Calculated properties

ScGa2N3 (P63mc, no. 186), neutral interstitial fluorine atom, 48-atom cell, μi = μi(pure element); DFT-LDA (remark: doubtful: it includes the strain energy of another functional's geometry); energy of formation: -1.83 eV
Zr3GeO8 (I-42m), neutral Zr vacancy (4-fold site), 24-atom cell, from the pure elements; SevenNet-0 (machine-learned potential); energy of formation: 15.79 eV